Simulation summary

1. Mo2VReTe8 [No. 44], neutral vacancy on the Te sublattice (v_Te) (site 2 of 4), 24-atom cell, from the pure elements: SCAN+rVV10 (remark: doubtful: it includes the strain energy of another functional's geometry) energy of formation 1.85 eV
2. RhNi5In3Sn3 [No. 25], neutral vacancy on the Sn sublattice (V_Sn) (next to 3 In, 4 Ni and 2 Rh), 24-atom cell, from the pure elements: DFT-PBEsol energy of formation 2.18 eV
3. HfTiSnS6, neutral Ti vacancy in a sheet, 36-atom cell, from the pure elements: DFT-PBEsol energy of formation 5.86 eV
4. HfZr2TaN4 [No. 156], neutral vacancy on the Zr sublattice (V_Zr) (site 1 of 2), 32-atom cell, from the pure elements: DFT-r2SCAN energy of formation 2.62 eV
5. Rb4AuBr3 [Cmmm], neutral O interstitial, 32-atom cell, from the pure elements: SevenNet-0 (machine-learned potential) energy of formation -0.69 eV
6. Mg2HgZn2Se5 [No. 8], neutral O at an interstitial site (O_i), 30-atom cell, from the pure elements: SOGGA (remark: doubtful: it includes the strain energy of another functional's geometry) energy of formation -0.68 eV
7. ordered PdIn0.75Al0.25 [No. 123], neutral antisite Pd on the In sublattice (Pd_In) (next to 1 Al, 5 In and 8 Pd), 32-atom cell, from the pure elements: PET-OMat-S (machine-learned potential) energy of formation -0.01 eV
8. In2GaAl3Sb6 [No. 115], neutral vacancy on the Sb sublattice (V_Sb) (site 3 of 3), 24-atom cell, from the pure elements: DFT (LDA) (remark: doubtful: it includes the strain energy of another functional's geometry) energy of formation 3.02 eV